1. AgCu6 in C2/m: EAM (force field) V/N 12.7 Å3/atom
2. Sc3AlIn2N6 in C2/m: MACE-MPA-0 (machine-learned potential) V/N 11.4 Å3/atom